First-principles data

Calculations on a V atom occupying the molybdenum site next to adsorbed atomic hydrogen in a single 2H-MoSe$_{2}$ layer in vacuum with r2SCAN+rVV10 (remark: the same atoms are lower as another defect; not checked against measurements) yield a formation energy when neutral (from bcc V, H2 gas and bcc Mo) of 0.66 eV. Calculations on Cl atom adsorbed on the surface of a freestanding 1T-SnSe$_{2}$ monolayer with rev-vdW-DF2 (remark: a carrier spreads over the cell; its spin or shape changed in this method; not checked against measurements) yield a formation energy when neutral (from Cl2 gas) of 0.04 eV. With rev-vdW-DF2, we obtain for P on S's site in free-standing monolayer 1T-HfS2 (remark: a carrier spreads over the cell; not checked against measurements) a formation energy when neutral (from black P and α-S) of 2.88 eV. Calculations on N on Se's site in free-standing monolayer WSe2 (2H) under 2% biaxial tension with HSE (remark: a lower bound, as the guest's own compounds aren't counted; not checked against measurements) yield a formation energy when neutral (W-rich, with N from N2 gas) of 0.85 eV and a formation energy when neutral (Se-rich, with N from N2 gas) of 1.80 eV.